First-principles data

[r2SCAN+rVV10] FeRh(110) covered by Mg(10-11), fit 2: work of separation per unit area = 2.75 J/m^2, shortest nearest-neighbour distance across the interface = 2.63 Å, V_CPD = -1.05 eV